Simulation summary

[r2SCAN] Mo2NiPd6 (Fmmm): Ni NQCC (absolute value) = 11.7 MHz, frequency of the uppermost Ni NQR line = 5.83 MHz
[HSE06] Sr₄Mn₃Ge₃O₁₅ (P6₃/m, hexagonal): maximum absolute site-projected moment within Mn spheres = 3.20 μB
[HSE06] C16H14Br2S2 (P1): calculated Eg (direct) = 4.01 eV, calculated band-gap energy (incl. SOC) = 4.01 eV
[r²SCAN+rVV10 shifted to the HSE06 gap] C8H12FN7O3 (P-1): refractive index extrapolated to infinite wavelength = 1.76, electronic contribution to the dielectric constant = 3.10, index of refraction n for 589 nm light = 1.81, birefringence Δn at long wavelengths = 0.447, Δn at 589 nm = 0.498, Abbe value = 23
[r2SCAN] V₄NiRu₅ (P4/mmm, tetragonal): ΔEf = -0.25 eV per atom
[r²SCAN+rVV10] Ca4GeI5 (C2/m): Fermi-level density of states g(EF) in the presence of SOC = 0.44 per eV per atom
[r2SCAN] LuFe₂B₂ (I4/mmm, tetragonal): Re εr at 633 nm wavelength = 2.8, imaginary part of the dielectric constant at a wavelength of 633 nm = 23
[r²SCAN+U] MnMoF₆ (R-3, rhombohedral): magnetization M = 0.38 μB per atom
[r2SCAN] VCr2Ir5 (Immm): V atomic magnetic moment μ(V) = -0.23 μB
[r2SCAN] Ni₅Al₃ (Cmmm, orthorhombic): DOS at the Fermi level = 0.47 per eV per atom
[r²SCAN+rVV10] Tl₅Br₂F₃ (C2/m, monoclinic): calculated minimum direct band gap with spin-orbit coupling = 2.51 eV
[r2SCAN] PdPtAgAl (P4mm, tetragonal): orbital-resolved DOS at EF for Pd 4d (eV⁻¹ per Pd atom) = 0.17, orbital-resolved DOS at EF for Pt 5d (eV⁻¹ per Pt atom) = 0.19, orbital-resolved DOS at EF for Ag 4d (eV⁻¹ per Ag atom) = 0.052, orbital-resolved DOS at EF for Al 3p (eV⁻¹ per Al atom) = 0.28
[r2SCAN] CsNaMoO₄·2H₂O (P2₁2₁2₁, orthorhombic): ΔE(VB1–VB2) = 0.00 eV
[r²SCAN+rVV10] C₁₆H₁₅FN₂Pd (C2/c, monoclinic): 2p-projected electron count per N site in the occupied bands = 3.5, barycentre of the filled part of the N 2p band referenced to the valence band edge Ev = -5.73 eV, 1s-projected electron count per H site in the occupied bands = 0.7, barycentre of the filled part of the H 1s band referenced to the valence band edge Ev = -6.38 eV, 4d-projected electron count per Pd site in the occupied bands = 8.7, barycentre of the filled part of the Pd 4d band referenced to the valence band edge Ev = -1.49 eV
[r²SCAN+rVV10] Ca₉Bi₃N₂ (P-3m1, trigonal): electric field gradient Vzz at N = 0.04 ×10²¹ V/m², η of the EFG at N = 0.00, N NQCC (absolute value) = 0.021 MHz, frequency of the uppermost N NQR line = 0.016 MHz
[r2SCAN] SrInGa₃ (Cmcm, orthorhombic): In NQCC (absolute value) = 278 MHz, frequency of the uppermost In NQR line = 46.1 MHz
[r2SCAN] LaFeN3 (C2/m): ⟨V_Bader⟩(La) = 21.5 Å³, ⟨V_Bader⟩(Fe) = 15.0 Å³, ⟨V_Bader⟩(N) = 14.4 Å³
[r²SCAN+rVV10] HgCN₂ (P2₁/c, monoclinic): ⟨V_Bader⟩(Hg) = 20.7 Å³, ⟨V_Bader⟩(C) = 7.4 Å³, ⟨V_Bader⟩(N) = 16.0 Å³
[r2SCAN] AgGa6 (P4/mmm): intraband plasma frequency = 8.35 eV, Fermi-surface rms average of vF = 12.2 ×10⁵ m/s, ρλ = 9.07 ×10⁻¹⁶ Ω m², lowest Drude plasma frequency = 7.44 eV, max. plasma freq. = 8.77 eV, product of resistivity and electron mean free path along the most favourable axis = 8.31 ×10⁻¹⁶ Ω m²
[HSE06] PbC₄N₆ (Pnma, orthorhombic): calculated VBM–CBM gap = 4.77 eV
[r²SCAN+rVV10] C₇H₉BrCuN (C2/c, monoclinic): electron effective mass m* = 2.00 m_0
[HSE06] Ra₂Pt₃O₈ (C2/m, monoclinic): calculated VBM–CBM gap = 2.33 eV
[r2SCAN] RhPdCuSn (F-43m): 4d-projected electron count per Rh site in the occupied bands = 8.6, centre of gravity of the occupied Rh 4d states with respect to the Fermi energy = -2.57 eV, 4d-projected electron count per Pd site in the occupied bands = 9.4, centre of gravity of the occupied Pd 4d states with respect to the Fermi energy = -3.68 eV, 3d-projected electron count per Cu site in the occupied bands = 9.8, centre of gravity of the occupied Cu 3d states with respect to the Fermi energy = -2.61 eV
[r2SCAN] Y₂Co₂IrB₆ (Cmmm, orthorhombic): imaginary part of the interband dielectric function at 3 eV = 13, imaginary part of the interband dielectric function at 5 eV = 6.6